[HSE06 on r²SCAN+rVV10 geometries] Ruddlesden-Popper-type Sr₅Ti₄O₁₃ with 1 K and 1 Ta substituting for Sr and Ti, respectively, per 2 formula units, relaxed to zero stress, lowest-energy configuration sampled, SG C2 (remark: not checked against measurements): calculated bandgap energy = 3.40 eV
[LDA] planar-constrained hexagonal h-ZnO with 25% of the cations replaced by Be, film constrained in plane to the (0001) net of the wurtzite phase, equibiaxial strain -1%, alloy modeled by one Zn₃₆Be₁₂O₄₈ SQS (remark: the same calculation in HSE06 missed its lab check): calculated bandgap energy (counting any defect levels) = 1.70 eV
[r2SCAN] antipolar orthorhombic (Pbca) ZrO2 with In on 6.25% of the cation sites and compensating vacancies on 1.56% of the O sites, clamped to the polar phase's (111) plane at -2% biaxial strain, in its own lowest orientation, one quasi-random Zr30In2O63 cell (remark: not checked against measurements): calculated bandgap energy (counting any defect levels) = 3.82 eV
[HSE06 on r²SCAN+rVV10 geometries] vacancy-compensated Y-doped ZnO in the layered hexagonal phase, kept flat, with 4.17% Y and 2.08% vacancies per cation site, stress-free, Zn₄₅Y₂O₄₈ SQS supercell, one configuration (remark: this method missed its lab check): calculated bandgap energy (counting any defect levels) = 2.73 eV